Computed values

According to ωB97M-V//r2SCAN+rVV10, HNMe2 adsorbed on bare monoclinic ZrO2(-111) (adsorbed as the whole molecule, 0.75 per square nanometre) has an adsorbate binding energy Eb (more negative = stronger binding) of -1.63 eV.
According to LAK with a full core hole on r2SCAN geometries, an O atom (of a hydroxyl; neighbours In at 2.18 Å (which has 5 O), In at 2.19 Å (5 O); H at 0.982 Å; 0.98 Å from the defect) at interstitial H (charge +1; as a hydroxyl; nearest metals In at 2.6 Å, In at 2.6 Å, In at 3.0 Å, In at 3.1 Å and In at 3.2 Å) in amorphous In-Ga-Zn oxide (In:Ga:Zn = 10:1:1) (1 eV broadening, energy scale calibrated to ZnO's measured peak) (remark: such values missed their lab check; a learned potential made the glass; includes a lasting rearrangement of the glass) has an O K-edge XANES onset energy at σ = 0.25 Mb of 532.92 eV, an O K-edge XAS centroid (528–548 eV) of 539.13 eV, an energy of the 1st of 2 peaks in the oxygen K-edge X-ray absorption spectrum of 536.8 eV and an O K-edge absorption peak energy (2nd of 2 peaks) of 539.2 eV.
According to r2SCAN+rVV10, one Pt atom on free-standing monolayer 1H-WSe2 with O in place of one Se of the upper face (where it lands from above, in a periodic sheet of 81 atoms) has a highest occupied level relative to vacuum on the atom side of -5.19 eV and a bottom empty electronic level, measured from the vacuum level on the side where the atom sits of -3.68 eV.
At the r2SCAN+rVV10 level, the reaction O-Hf(NEtMe)3* + H2S → O-Hf(NEtMe)2(SH)* + HNEtMe (co-reactant's ligand exchange; following O-H* + Hf(NEtMe)4 → O-Hf(NEtMe)3* + HNEtMe; the grafted Hf is bonded to one O and one OH of the surface) on silanol-terminated SiO2(101) in the α-cristobalite structure, αOH = 4.9 OH/nm² (single silanols only) (1.63 nm² supercell) shows a new Hf-S bond length in the product of 2.49 Å.
According to rev-vdW-DF2//r2SCAN+rVV10, the reaction [C4H11O3P]* + Mo(PhEt)2 → [C4H11O3P]Mo(PhEt)* + PhEt (Mo(PhEt)2 = bis(ethylbenzene)molybdenum) at a full inhibitor layer of butylphosphonic acid (bound by BuPO3H2 → PC4H10O3* + ½ H2; 5.4 per nm²) on bare W(110) surface (surface cell area 1.48 nm²) (remark: not checked against measurements; from a constrained structure, not a true saddle) has an ETS relative to the separated reactants of 6.54 eV and an ETS − EIS, with the adsorbed state as initial state (IS) of 7.11 eV.
According to HSE06 hybrid DFT, a-HfO2/a-InGa3Zn2O8 interface with a nearby oxygen vacancy (layer: amorphous InGa3Zn2O8, distance from interface 1: 5.0 Å, bonded atoms: 2 Ga + 1 Zn) (remark: one site in one model) has a total spin magnetization in charge state +1 of 1 μ_B, a shortest Ga–Zn separation across the vacancy, charge state +1 of 3.16 Å and a highest Hirshfeld atomic spin density, on Ga, q = +1 of 0.42 μ_B.
At the HSE06 ΔSCF on r2SCAN geometries level, Mg on Ga's site next to interstitial H in β-Ga2O3 (space group C2/m) (charge 0, on the Ga site with 6 O at 1.94 to 2.07 Å, atom: O with 1 H at 0.98 Å, 2 Ga at 1.91 to 2.09 Å and 1 Mg at 2.19 Å, 1.0 Å from the defect) (remark: such values missed their lab check) shows an O 1s XPS chemical shift vs. the equivalent site in the defect-free crystal of 2.06 eV and an O 1s BE shift referenced to the mean over O sites in the pristine host of 1.83 eV.
At the r2SCAN on r2SCAN+rVV10 geometries level, one Ar atom in non-crystalline Al3O3N (at one supercell's bottleneck, ringed by 5 Al, 1 N and 4 O atoms and centred 1.76 Å from the nearest atom of the empty host, with a closest Ar–O contact of 2.42 Å) (remark: not checked against measurements; a learned potential made the glass; bonds of the glass change) shows an activation energy for permeation, from the gas phase to the top of the easiest path through the glass of 5.29 eV and an energy barrier for diffusion along the easiest path through the glass (highest point minus lowest-energy site) of 3.45 eV.
At the r2SCAN+rVV10 level, the tetragonal (P42/nmc) phase of HfO2 doped with Mn on 9.38% of cation sites, with 4.69% of the O sites vacant for charge compensation (fully relaxed Hf29Mn3O61 supercell, one special quasi-random structure) (remark: the tetragonal cell is distorted, and is tetragonal only on average) shows a unit-cell volume per cation site of 32.68 Å³ and an overall spin moment of the cell obtained from a parallel-spin initial guess of 15 μ_B.
According to HSE06 hybrid DFT, Cl on O's site next to interstitial H in alpha-Al2O3 (space group R-3c) (in its lowest form at each charge) (remark: not checked against measurements) has a relaxation volume ΔV_rel of the +2 charge state, Fermi energy at the valence band edge of 16.7 Å³, a relaxation volume in charge state +2 with the Fermi level at the conduction band minimum of 33.1 Å³, a strain derivative of the defect formation energy, dE_f/dε, for biaxial tension in the (001) plane, q = +2, EF at the VBM of -168 meV/%, a minimum ∂E_form/∂ε over orientations, uniaxial tension along [100] with lateral relaxation, charge state +2, Fermi level at Ev of -99 meV/% and a maximum strain derivative of the defect formation energy over orientations, uniaxial tension along [100], charge state +2, Fermi level at the VBM of -37 meV/%.
At the r2SCAN on r2SCAN+rVV10 geometries level, the reaction Si-C + H2O → Si-OH + H-C of one molecule with one Si-C bond in amorphous SiBCN network in which 8% of the atoms are hydrogen (simulation cell Si28B24N54C8H10) (single bond of length 1.82 Å chosen for a low saddle-point energy, nearest neighbours 3 N and 1 C for the attacked Si, 1 B and 2 Si for the leaving C, angles to the bond at the latter 106° and 133°) (remark: the same calculation in r2SCAN+rVV10 missed its lab check on reaction energies; the glass is a bond-switching model; other bonds change too; this glass's gap and easiest reactions may be those of defects; the attacked bond doesn't fully break; counted from a lower form of the glass) shows a net reaction energy E_rxn (reference: molecule in vacuum and empty glass matrix, negative values favorable) of -0.68 eV.
According to r2SCAN+rVV10//rev-vdW-DF2, the decomposition of surface-bound MoOI to surface-bound MoO and iodine adatom on Mo(111) (remark: the same calculation in rev-vdW-DF2 missed its lab check) has a forward barrier Ea,fwd, referenced to the adsorbed reactant of 0.58 eV.
According to optB88-vdW//rev-vdW-DF2, the surface step MoBr4* + Si* ⟶ MoBr3* + SiBr* on Mo3Si(110) terminated by Si (remark: this method puts whole depositions too far uphill) has a reaction energy with each species adsorbed separately of -0.32 eV.
At the rev-vdW-DF2 level, CH3O* → HCHO* + H* on the Sc/Si-terminated ScSi(010) surface (lattice constants c < a < b) (remark: not checked against measurements) shows a reaction energy with each species adsorbed separately of 0.50 eV.
At the transition-state theory on rev-vdW-DF2//r2SCAN+rVV10 level, the reaction [C5H7O2]* + TiCl4 → Cl* + [C5H7O2]TiCl3 at a full inhibitor layer of acetylacetone (enol) (bound by Hacac + NH2* → C5H7O2* + NH3; 3.4 per nm²) on amorphous Si3N4 with surface densities of 4.3 NH2 and 4.3 NH per nm² (10 Pa gas pressure, 1.16 nm² cell) (remark: not checked against measurements; a higher saddle may lie on the way; its edge-sharing tetrahedra may be unusually reactive; one patch of a glass that a learned potential made; the slab has a lower form; with estimated vibrations) shows a log10 of the net rate per site in s⁻¹ at 150 °C, for this reaction in the absence of competing ones of -31.4, a log10 of the net rate per site in s⁻¹ at 250 °C, for this reaction in the absence of competing ones of -25.4 and a log10 of the net rate per site in s⁻¹ at 350 °C, for this reaction in the absence of competing ones of -21.3.
At the r2SCAN molecular dynamics level, one impact of a neutral 25 eV Ar atom on bare Si(100), with buckled dimers (p(2×2)) (incident along the normal, on a line that passes 1.31 Å from Si 0.7 Å below the top and 0.90 Å from Si 1.4 Å below the top, slab at 0 K, depths below the host's highest atom, negative above it) (remark: one trajectory, not a mean) shows a potential energy change at 37.3 fs of 9.36 eV, a potential energy change at 63.4 fs of 12.55 eV, a potential energy change at 135 fs of 18.04 eV, a potential energy change at 219 fs of 13.92 eV, a potential energy change at 303 fs of 11.46 eV and a potential energy change at 351 fs of 12.38 eV.